DFT results

| formula | space group | system | theory | remark | result |
|---|---|---|---|---|---|
| LaIrAs2 | R-3m | (11-20) surface, 10.2 Å film | DFT-r2SCAN | - | surface formation energy 1.21 J/m2 |
| MnFe₄PtNi₄ | P4mm | - | DFT-r2SCAN | - | net magnetic moment μ 1.89 Bohr magnetons per atom |
| LaGaAl3 | I4mm | neutral Al vacancy (5-fold site), 45-atom cell, from the pure elements | OFR2 | doubtful: it includes the strain energy of another functional's geometry | E_form 0.55 eV |
| Nb₃WMo₂ | Cmmm | (100) surface plane, slab thickness = 6.8 Å | DFT-r2SCAN | - | mean distance to the closest neighbouring atom 2.741 Å; extent of the slab's atomic coordinates along the surface normal 4.481 Å; shortest interatomic distance 2.731 Å |
| K₂CrOF₅ | C2/c | neutral helium interstitial, simulation box of 36 atoms | DFT-HSE06 | - | calculated maximum bandgap in the neighbourhood of the Fermi energy 3.958 eV; calculated electronic gap between occupied and empty levels 3.958 eV; total spin moment ms of the cell 4 μB; highest spin magnetic moment among all atomic sites 1.040 μB |
| ZrTiSn | P6̄2m | (101̄0) surface plane, slab thickness = 12.9 Å | r2SCAN+SOC | doubtful: it includes the strain energy of another functional's geometry | surface formation energy 2.00 J/m2 |
| Z-phase NbCrN | - | tungsten on the niobium site, substituted fraction x = 1/8 | DFT-PBEsol | - | ΔE_sub 1.79 eV |
| TiPdAl | P6₃/mmc | (101̄0) surface plane, slab thickness = 11.5 Å | DFT-PBEsol | - | surface formation energy 2.16 J/m2 |
| SrTl₂O₂ | R3̄m | - | r2SCAN+D3(BJ) | - | volume 20.7 Å3/atom |
| Al4P3As | Pmm2 | neutral Al vacancy (next to 4 P), 32-atom cell | DFT-HSE06 | - | calculated maximum bandgap in the neighbourhood of the Fermi energy 0.841 eV; total spin moment ms of the cell 3 μB; highest spin magnetic moment among all atomic sites 0.397 μB |
| Au5AgSb | P4/mmm | - | MS-B86bl | - | DOS within ~0.4 eV of EF 0.366 states/eV per atom |
| Pd5Sn | R32 | - | SevenNet-l3i5 (machine-learned potential) | - | lowest zone-center optical phonon frequency (negative if imaginary) 69.60 1/cm |
| Ta₂V₂C₃ | C2/m | - | OFR2 | doubtful: it includes the strain energy of another functional's geometry | formation energy -0.70 eV per atom |
| RbKSb2S4 | C2 | (100) surface, 7.6 Å film | HISS | - | calculated energy gap 2.93 eV |
| Ga₂GeO₅ | Pnnm | tungsten on the germanium site, substituted fraction x = 1/4 | DFT-PBEsol | doubtful: the moment doesn't fit the electron count, so bands are partly filled on this k-mesh | total spin moment ms of the cell 1.611 μB; highest spin magnetic moment among all atomic sites 0.669 μB |
| Zr₂Ti₅NiSi₈ | Pm | - | DFT-HSE06 | - | DOS within ~0.4 eV of EF 0.375 states/eV per atom |